Computed values

We ran PBE on Ga2NAs (P-4m2) and found that its average volume per atom is 17.1 Å³/atom. We ran PBE on SnSi2O6 (No. 5) ((001) plane strained biaxially by -1.6%) and found that its average volume per atom is 14.5 Å³/atom. When K2PtSi2 (P-3m1) is calculated with r2SCAN, the average volume per atom is 37.3 Å³/atom. We ran PET-MAD-S 1.6 (machine-learned potential) on Cd3S2Se (C2/m) (-2.4% biaxial strain in the (001) plane) and found that its average volume per atom is 20.5 Å³/atom.